Calculated properties

* YAgTe₂ (#113), temperature: 300, bands: hse06, doping: 20: Boltzmann transport at a constant relaxation time (r²SCAN's bands fitted to HSE06's, with spin-orbit coupling) Seebeck coefficient with 10²⁰ electrons per cm³ at 300 K from the bands alone -134 μV/K, conductivity mass with 10²⁰ electrons per cm³ at 300 K 0.62 mₑ, complexity factor with 10²⁰ electrons per cm³ at 300 K 2.5, peak power factor with electrons at 300 K for 10 fs 9.2 μW/(cm K²), peak power factor with electrons at 300 K for 10 fs along the best axis 19.1 μW/(cm K²), ratio of the best axis's peak power factor with electrons at 300 K to the worst axis's at that doping 4.4